Calculated properties

Compound; Case; Theory; Remark; Net Rh growth per cycle (100 °C) [atoms/nm²]; Net Rh growth per cycle (200 °C) [atoms/nm²]
thermal atomic layer deposition of Rh on Rh(100) using [RhCl(PF₃)₂]2 and H₂; doses: 10 Pa for 2 s then 100 Pa for 10 s, with 5 s purges; a mean-field microkinetic model on rev-vdW-DF2 (worse than guessing on published processes); "this model missed its lab check; self-limited growth"; 1.5; 3.1